| compound | case | functional | remark | result |
|---|---|---|---|---|
| dried a-SiO2 with strained, exposed Si sites and 1.4 free OH/nm² | reaction Mo(PhEt)2 → Mo(PhEt)* + PhEt (with further changes of bonds; Mo(PhEt)2 = bis(ethylbenzene)molybdenum), 1.45 nm² periodic slab, gas held at 10 Pa | transition-state theory on optB88-vdW//r2SCAN+rVV10 | r2SCAN+rVV10 missed its lab check on sticking probabilities; a lower path may exist; a spin crossing wasn't calculated; one patch of a glass that a learned potential made; other bonds change too; the path was followed in a higher electronic state; the saddle may be that of another motion; the slab has a lower form | Arrhenius activation energy of the reaction from the adsorbed state (250 °C) 1.05 eV; log10 of the rate constant of the reaction from the adsorbed state in s⁻¹ (250 °C) 3.8; log10 of the reverse rate constant in s⁻¹ (250 °C) 3.7; log10 of the reaction probability per collision (250 °C) -3.7 |
| β-Si3N4(0001) with 6.0 Si-H and 6.0 NH per nm² | reaction Ru(dmbd)(CO)3 → Ru(dmbd)(CO)2* + CO (Ru(dmbd)(CO)3 = tricarbonyl(2,3-dimethylbutadiene)ruthenium), 1.50 nm² cell | ωB97M-V//r2SCAN+rVV10 | r2SCAN+rVV10 missed its lab check on barriers | activation barrier (from the adsorbed state) 2.33 eV; transition-state energy (relative to the separated reactants) 1.62 eV |
| bare W(110) | reaction SiH2I2 → SiH2I* + I* at a full inhibitor layer of butanethiol (bound by BuSH → C4H9S* + ½ H2; 6.1 per nm²), less one molecule per cell,, 1.48 nm² cell | r2SCAN+rVV10 | not checked against measurements; a product has no bond to the surface, and might desorb; other bonds change too; the inhibitors move aside, over an unknown barrier; the reference layer relaxed to a lower form | reaction energy (from the separated reactants to the adsorbed products) -2.90 eV |
| bare TiN(100) surface | reaction Ru(EtCp)2 → C14H17Ru* + H* (by C-H scission, on the surface's metal atoms; Ru(EtCp)2 = bis(ethylcyclopentadienyl)ruthenium) at a full inhibitor layer of octylphosphonic acid (bound by OctPO3H2 → PC8H18O3* + ½ H2; 5.0 per nm²), less one molecule per cell,, 1.78 nm² supercell | rev-vdW-DF2//r2SCAN+rVV10 | not checked against measurements; a lower path may exist; from a constrained structure, not a true saddle | transition-state energy (relative to the separated reactants) 3.26 eV; shift of the transition-state energy by the inhibitor (inhibited less uninhibited surface, each at its best site) 2.78 eV |